DFT results

Ru3SiGe4 (#156)
functional: DFT (r2SCAN)
crystal density: 7.303 g cm⁻³
mean nearest-neighbour (NN) spacing: 2.427 Å
a-axis lattice constant: 3.899 Å
lattice constant c: 10.74 Å
avg. NN distance at the Ru site (4 neighbors): 2.433 Å

ordered In0.8Ga0.2Sb (#44), +1.2% shear strain between [010] and [100]
functional: DFT (PBEsol)
mean nearest-neighbour (NN) spacing: 2.754 Å
shortest Ga nearest-neighbour distance: 2.656 Å
longest center-to-vertex distance in the Ga coordination polyhedron: 2.703 Å